| crystal | space group | case | theory | remark | result |
|---|---|---|---|---|---|
| zinc-blende AlAs | F-43m | complex of H in an interstitial position and H in an interstitial position, charge 0, atom: Al with 4 As at 2.45 to 2.49 Å, 2.3 Å from the defect | HSE06 ΔSCF on r²SCAN geometries | such values missed their lab check, which had only other elements; one k-point can split like atoms by about 0.3 eV | Al 2p core-electron binding energy shift (ΔCEBE) relative to the pristine lattice 0.05 eV |
| amorphous Al2O3 between Mo(110) electrodes with 6.2 more O per nm² | - | Al atom (bonded to 3 O at 1.72 to 1.77 Å and 1 C at 1.89 Å; bonded to the added C; 2.8 Å into the amorphous Al2O3 from the electrode's outer plane) at C on O's site (0.9 Å outside the electrode's outer plane) in a stack | r²SCAN ΔSCF | atoms' shifts narrowly missed their lab check; one small model of the interface; the stack has a lower, rebuilt form; includes a wider rearrangement of the stack; atoms move off their sites; the frozen core made Al's shifts 12% off in test molecules | defect-induced shift in the Al 2p binding energy of the same atom -1.04 eV |
| Si3N4/Al0.25Ga0.75N (polar faces) | - | Al atom (bonded to 4 N at 1.80 to 2.00 Å; 1.8 Å from the defect's centre; 1.3 Å into the Al0.25Ga0.75N from the interface at the N face (000-1) of Al0.25Ga0.75N) at an N dangling bond (backed by two Al and one Ga) (charge -1; 0.9 Å into the Al0.25Ga0.75N from the interface at the N face (000-1) of Al0.25Ga0.75N) in a stack | r²SCAN ΔSCF on HSE06 geometries | atoms' shifts narrowly missed their lab check; one small model of the interface; the frozen core made Al's shifts 12% off in test molecules | defect-induced shift in the Al 2p binding energy of the same atom -1.04 eV |
| diamond-cubic Ge | - | complex of a substitutional Al dopant and a substitutional S dopant, at the measured lattice, charge +1, atom: Al with 1 S at 2.44 Å and 3 Ge at 2.45 to 2.46 Å, part of the defect | r²SCAN ΔSCF | such values missed their lab check, which had only other elements; one k-point can split like atoms by about 0.3 eV | Al 2p core-level shift with respect to Al_Ge in the -1 charge state 1.27 eV; initial-state term of ΔE_B(Al 2p) (reference: Al on the Ge site, defect charge -1) 1.19 eV; final-state component of the Al 2p CLS (vs. Al_Ge with q = -1) 0.08 eV |